DFT results

A Ga atom (neighbours O at 1.83, 1.88, 1.93, 1.95 and 2.14 Å; nearest metal Ga at 2.91 Å; 3.73 Å from the defect) at interstitial H (charge 0; as a hydroxyl; nearest metals Ga at 2.2 Å, Ga at 2.6 Å, Ga at 2.7 Å, Ga at 2.7 Å and Ga at 2.7 Å) in Ga$_{2}$O$_{3}$ with an amorphous structure was studied in HSE06 on r²SCAN geometries (remark: not checked against measurements; a learned potential made the glass; this method's Ga and In couplings were 30 to 70% too small in two measured radicals; the isotropic part lacks core polarization; this form is never the stable one in HSE06), where its isotropic ⁶⁹Ga hyperfine interaction A$_{iso}$ equals -20.4 MHz, its smallest-magnitude principal value of the ⁶⁹Ga hyperfine tensor equals -20.0 MHz, its intermediate-magnitude principal value of the ⁶⁹Ga hyperfine tensor equals -20.3 MHz and its gallium-69 principal hyperfine parameter A of largest magnitude equals -20.8 MHz.

A Ga atom (neighbours O at 1.81, 1.84, 1.89 and 1.91 Å; nearest metal Ga at 3.01 Å; 6.8 Å from the defect) at an O vacancy holding one H (charge 0; as H on metal; the missing O was bonded to 1 In and 2 Ga; nearest metals Ga at 1.6 Å, In at 2.1 Å, Ga at 2.4 Å, In at 3.5 Å and Zn at 3.5 Å) in amorphous InGaZnO4 of low density (5.53 g/cm³) was studied in LAK on r²SCAN geometries (remark: not checked against measurements; a learned potential made the glass; the isotropic part lacks core polarization; this form is never the stable one in HSE06), where its isotropic ⁶⁹Ga hyperfine interaction A$_{iso}$ equals 34.9 MHz, its smallest-magnitude principal value of the ⁶⁹Ga hyperfine tensor equals 31.5 MHz, its intermediate-magnitude principal value of the ⁶⁹Ga hyperfine tensor equals 32.2 MHz and its gallium-69 principal hyperfine parameter A of largest magnitude equals 40.9 MHz.